Simulation summary

r2SCAN meta-GGA predicts that a slab cut parallel to the (110) plane of NbRh₂Al₃ (about 8 Å thick (on the ordered crystal's own axes), with Ag for the outermost Al) has a work function of 4.65 eV.
TM predicts that Al substituting for Si (Al_Si) in a sheet of SiTe₂ (1 in 8) has a work function of 5.21 eV.
HSEsol predicts that a slab cut parallel to the (001) plane of Ti₂MoGe₂Si₄ (about 13 Å thick (on the ordered crystal's own axes), with Ni for the outermost Si) has a work function of 4.31 eV.
DFT (PBEsol) predicts that the (100) tetragonal CaRuIrSi₂ surface in I4̄m2 (8.2 Å film) has a work function of 4.38 eV.
mBEEF gives the (100) tetragonal Ir₃Co surface in I4/mmm (7.5 Å film) a work function of 5.40 eV.
HSEsol gives the (11-20) surface of Hf2AlC MAX phase in P63/mmc (8.1 Å film) a work function of 3.18 eV.
r2SCAN meta-GGA predicts that the (110) orthorhombic Ag₃Cu₇ surface in Pmmm (4.0 Å film) (remark: doubtful: the cells may differ in a second way, such as a distortion that only some of them made, so their differences needn't come from the stated change) has a work function of 4.49 eV.
WC gives the (100) monoclinic CoNiInSb surface in P2₁ (14.6 Å film) a work function of 4.25 eV.
r2SCAN meta-GGA gives the (100) monoclinic CaIrB surface in C2/m (10.4 Å film) a work function of 4.08 eV.
vdW-DF gives the (110) tetragonal Mn₂FeAl₃ surface in P4/mmm (4.0 Å film) a work function of 4.29 eV.
HSE06 hybrid DFT gives the (100) orthorhombic SrLa₇ surface in Immm (5.5 Å film) a work function of 2.72 eV.
HSE06 hybrid DFT gives the (010) monoclinic La₆Ru₂Zn surface in C2/m (5.2 Å film) a work function of 2.56 eV.
rev-vdW-DF2 gives a sheet of Ni5AsTe2 in I4/mmm (2 layers) a work function of 4.33 eV.
r2SCAN meta-GGA gives the (101) tetragonal MoCo₃Al₂ surface in P4/mmm (7.9 Å film) a work function of 4.14 eV.
HSE12s gives the (11-20) surface of PdNiIn3 in P-3m1 (8.9 Å film) a work function of 4.36 eV.
DFT (PBEsol) gives the (112̄0) hexagonal Ce₂In surface in P6₃/mmc (5.4 Å film) a work function of 3.73 eV.
DFT (PBEsol) predicts that the (110) tetragonal ScZrRuAg surface in P4mm (9.0 Å film) has a work function of 3.97 eV.
HSE06 hybrid DFT predicts that the (100) orthorhombic YAgSi surface in Pnma (14.1 Å film) has a work function of 2.14 eV.
DFT (PBEsol) gives a neutral Ti antisite on the S site (Ti_S) (4-fold site) in a sheet of TiS₃ (32-atom cell) (remark: doubtful) a work function of 5.84 eV.
HISS gives the (100) surface of LaIr2GaGe in P4/nmm (6.3 Å film) a work function of 3.96 eV.
DFT (PBEsol) gives the (110) tetragonal CoNi₅ surface in P4/mmm (3.5 Å film) a work function of 5.10 eV.
BEEF-vdW predicts that the (100) tetragonal Sr₂Ca₂Bi₂S surface in I4/mmm (7.8 Å film) has a work function of 3.42 eV.
optB88-vdW gives the (010) orthorhombic Sc₃NiZn₂ surface in Cmmm (20.6 Å film) a work function of 3.47 eV.
DFT (PBEsol) gives a slab cut parallel to the (110) plane of NbPd₂ (about 9 Å thick, with Ta for the outermost Nb) a work function of 4.89 eV.